## Li2NiTcO4 (P2/m, #10)
r²SCAN+U results
formation energy from the elements: -1.83 eV/atom

## ThNi3Pt2 (R3m, #160)
r²SCAN results
formation energy from the elements: -0.57 eV/atom

## LaPt4B4 (P42/n)
PBE results
formation energy from the elements: -0.49 eV/atom

## Cs2LiSbS4 (I-42m, #121)
r²SCAN+rVV10 results
formation energy from the elements: -1.04 eV/atom